DFT results

With scalar-relativistic Hartree-Fock, we obtain for a free pair of neutral oxygen and osmium atoms (lowest-energy electronic solution found, vs. two non-interacting atoms) (remark: not checked against measurements; lacks spin-orbit coupling, which matters here) an interaction energy (0.8 Å apart) of 148.9 eV, an interaction energy (0.9 Å apart) of 83.69 eV, an interaction energy (1 Å apart) of 46.93 eV, an interaction energy (1.1 Å apart) of 25.64 eV, an interaction energy (1.2 Å apart) of 13.22 eV and an interaction energy (1.3 Å apart) of 6.191 eV.
Calculations on W at the Σ3 (112)[1$\bar{1}$0] symmetric tilt grain boundary of bcc Mo (on the Mo site under the strongest compression, 1 solute/0.73 nm²) with DFT (r2SCAN) (remark: this method missed its lab check) yield a segregation energy from a substitutional site in bulk Mo (negative if bound) of 0.02 eV.
With DFT (r2SCAN), we obtain for a Zn atom (bonded to 5 O; 3.51 Å from the defect) at an O vacancy (charge +2; the missing O was bonded to 2 In and 2 Zn; nearest metals Zn at 2.0 Å, In at 2.4 Å, In at 2.4 Å, Zn at 3.0 Å and Ga at 3.4 Å) in amorphous 1:1:2 indium-gallium-zinc oxide (remark: not checked against measurements; a learned potential made the glass; includes a lasting rearrangement of the glass; without the cell's charged background, about 0.2 eV higher per unit of positive charge; with the core hole its sign may differ) an initial-state Zn 1s binding-energy shift (relative to its element's mean in the defect-free film) of 0.01 eV and an initial-state Zn 1s binding-energy shift (relative to the same atom without the defect) of 0.27 eV.
Calculations on a substrate-free ZrO$_2$ film with a thickness of 6 cation layers, cut parallel to the (001) plane of the polar Pca21 crystal (polar axis along c, 1×2 cell, F⁻ adsorption on the positive face and F-for-O substitution on the negative face, 1 of each per 53 Å² cell) with PBEsol on r²SCAN+rVV10 geometries (remark: not checked against measurements; includes the effect of the field from its faces' net charge; rough, as the bare film leaves this phase) yield an energy change from the bare film (per pair of charges put on the faces, taking up HF and giving off H2O, negative if favorable) of -1.980 eV.
Calculations on the band of the symmetric C-H stretch of CH3 bonded to O (2 modes per cell) at the reacting site after the step O-H* + SiPh(OMe)3 → O-SiPh(OMe)2* + MeOH on α-cristobalite SiO2(101) with 4.9 single silanols per nm² (1.6 nm² cell) with rev-vdW-DF2 (remark: the product may have lower forms) yield a mean length of the stretching bonds of 1.101 Å.
With rev-vdW-DF2, we obtain for surface-bound Ir(CF$_3$C(O)CC(CF$_3$)O) on iridium (111) a net Bader charge on the adsorbate of -0.75 e, a work function change on adsorption (one adsorbate per 1.61 nm²) of 0.10 eV and a highest harmonic wavenumber of the adsorbate of 1372 cm-1.
With HSE06 on r²SCAN+rVV10 geometries, we obtain for zincblende Al$_{0.67}$Sc$_{0.33}$N with 16.7% Lu cation substitution (σ = 0, single SQS configuration, Al$_{24}$Sc$_{16}$Lu$_8$N$_{48}$) (remark: not checked against measurements) an energy relative to the wurtzite phase of 156.3 meV per formula unit.
With ωB97M-V/SMD//B3LYP-D4, we obtain for the aqueous cleavage of the Si-N bond of Si(NH2)3-NHSiH3 (a cluster model of silicon nitride) by H2O2 (keeping its O-O bond) (3 further explicit waters, etchant at 1 mol/L, associative path) (remark: this method missed its lab check) a Gibbs energy of the product complex relative to the separated reactants (25 °C) of -38.7 kJ/mol.